Calculated properties

| Compound | Symmetry | System | Functional | Remark | ⁶⁹Ga isotropic hyperfine coupling [MHz] | Anisotropic part (A∥ − a_iso)/2 of the ⁶⁹Ga hyperfine interaction [MHz] |
|---|---|---|---|---|---|---|
| wurtzite GaN | P63mc | B on Ga's site next to Mn on Ga's site, charge +2, spin 1, about Cs symmetry, nucleus: Ga with 4 N at 1.92 to 2.00 Å, 3.16 Å from the atom with the most spin, mean of 2 alike | DFT-HSE06 | the isotropic part lacks core polarization | 33.3 | 2.00 |
| β-Ga2O3 | C2/m | Mg_Ga-Cl_O associate, charge +1, spin 1/2, on the O site with 3 Ga at a mean 1.91 Å and the Ga site with 6 O at a mean 2.00 Å, about C1 symmetry, nucleus: Ga with 6 O at 1.93 to 2.09 Å, 2.09 Å from the atom with the most spin | PBEsol on HSE06 geometries | the isotropic part lacks core polarization | -41.3 | -0.45 |
| zinc-blende GaAs | F-43m | Ga on As's site next to interstitial H, charge 0, spin 1/2, about Cs symmetry, nucleus: Ga with 4 As at 2.45 to 2.46 Å, 6.08 Å from the atom with the most spin | DD-PBE0 on HSE06 geometries | the isotropic part lacks core polarization | 31.9 | 7.16 |